formula & space group & case & theory & remark & result \\
\hline
IrCuZnGa & I-4m2 & (100) surface, 9.5 Å film & r²SCAN+SOC & - & theoretical band gap 0.00 eV \\
MgYPt2 & P4/mmm, #123 & (110) surface plane, 7.3-Å-thick slab & HSE12+SOC & - & theoretical band gap 0.00 eV \\
GaAlGe & - & (110) film, about 11 Å thick (on the ordered crystal's own axes), with Mg for the outermost Al & DFT-HSE06 & - & theoretical band gap 0.00 eV \\
MgIn2As2 & P6_3/mmc, #194 & (10-10) surface plane, 10.5-Å-thick slab & DFT-HSE06 & - & work function 4.98 eV \\
SrRu2GeAs & I4mm & (100) surface, 6.3 Å film & DFT-HSE06 & - & work function 3.90 eV \\
SnZnO2 & P-1, #2 & (001) surface plane, 13.3-Å-thick slab & DFT-PBEsol & - & electron affinity 3.85 eV \\
MgCN2 & Pnma, #62 & (010) surface plane, 4.9-Å-thick slab & DFT-HSE06 & - & mean distance to the nearest neighbour 1.427 Å; distance between the film's outermost nuclei 3.380 Å; shortest distance between two atoms 1.212 Å \\
MgLa2Cu3Zn4 & P-4m2 & neutral Cu vacancy (8-fold site), 30-atom cell & r²SCAN+SOC & doubtful: the cells may differ in a second way, such as a distortion that only some of them made, so their differences needn't come from the stated change & density of states within about 0.4 eV of the Fermi level 0.665 states/eV per atom \\
ordered AlAs0.75Sb0.25 & Cm, #8 & - & DFT-HSE06 & - & theoretical widest gap near the Fermi level 1.817 eV; theoretical gap between filled and empty levels 1.817 eV \\
LuPt2Si2 & P4/nmm & neutral Lu interstitial, 30-atom cell, from the pure elements & r²SCAN+SOC & doubtful: it includes the strain energy of another functional's geometry & formation energy 2.93 eV \\
CdZn4S2Te3 & Cm, #8 & neutral V_Zn (site 1 of 4), 30-atom host supercell & DFT-HSE06 & doubtful: the run may have ended in a false, metastable or unconverged electronic or spin state & theoretical widest gap near the Fermi level 1.707 eV; theoretical gap between filled and empty levels 0.000 eV \\
La3PSe2 & C2/m, #12 & (010) surface plane, 19.1-Å-thick slab & DFT-r2SCAN & - & density of states within about 0.2 eV of the Fermi level 0.488 states/eV per atom \\